The (001) surface of LiCoAs (P4/nmm) (no spin) was studied in r2SCAN+rVV10, where its workfunction equals 2.99 eV.

Within DFT-r2SCAN, the (103) surface plane of Cu2Sc (I4/mmm) is found to have a workfunction of 3.87 eV.

The (110) surface plane of CoDySi2 (Cmcm) (spin-paired calculation) was studied in DFT-r2SCAN, where its workfunction equals 3.32 eV.

Within DFT-r2SCAN, the (01-12) surface plane of Rh3Sr2Zn (R-3m) is found to have a workfunction of 2.98 eV.

The (111) surface of Th2Tl (I4/mcm) was studied in DFT-PBEsol, where its workfunction equals 3.56 eV.

Within DFT-r2SCAN, the (310) surface of Sr5O4 (I4/m) is found to have a workfunction of 2.05 eV.

The (11-23) surface of Mg2Ir3Si (R-3m) was studied in DFT-r2SCAN, where its workfunction equals 4.47 eV.

Within DFT-r2SCAN, the (110) surface of Ag4In3 (I4/mmm) is found to have a workfunction of 4.26 eV.

The (110) surface of FeNiPt2 (P4/mmm) was studied in DFT-r2SCAN, where its workfunction equals 4.67 eV.

The (111) surface plane of Ba3Ge5 (Cmcm) was studied in DFT-r2SCAN, where its workfunction equals 1.96 eV.

Within DFT-r2SCAN, the (30-31) surface plane of InY3 (P6_3/mmc) is found to have a workfunction of 3.36 eV.

The (100) surface of Ba (Im-3m) was studied in r2SCAN+rVV10, where its workfunction equals 2.37 eV. Measurements on Ba (Im-3m) find a work function of 2.52 eV (thermionic).

The (111) surface plane of CsCl-type IrSc was studied in r2SCAN+rVV10, where its workfunction equals 3.86 eV.

Within DFT-PBEsol, the (10-12) surface plane of CSeZr2 MAX phase is found to have a workfunction of 3.22 eV.

The (01-11) surface of Ta4W2Mo3 (P-3m1) was studied in DFT-r2SCAN, where its workfunction equals 3.88 eV.

Within r2SCAN+rVV10, the (010) surface plane of CrB-type GaSc is found to have a workfunction of 3.33 eV.

Within DFT-r2SCAN, the (100) surface plane of CeNiPb (F-43m) (spin-paired calculation) is found to have a workfunction of 3.70 eV.

Within r2SCAN+rVV10, the (114) surface of Sc5Ga3 (I4/mcm) is found to have a workfunction of 3.79 eV.

The (20-1) surface plane of HfTa2Te6 (C2/m) was studied in r2SCAN+rVV10, where its workfunction equals 4.76 eV.

Within DFT-r2SCAN, the (410) surface plane of CaP3Pd4 (Pnma) is found to have a workfunction of 4.62 eV.

The (100) surface plane of Ni3O8SnZn2 (C2/m) was studied in DFT-r2SCAN, where its workfunction equals 5.56 eV.

The (20-1) surface plane of Ni7PdSi8 (P-1) (spin-paired calculation) was studied in DFT-PBEsol, where its workfunction equals 4.70 eV.

Within DFT-r2SCAN, the (110) surface plane of CsCl-type zirconium cobalt is found to have a workfunction of 3.91 eV.

The (130) surface plane of As3Ni5Sr (Cmcm) (spin-paired calculation) was studied in DFT-r2SCAN, where its workfunction equals 3.95 eV.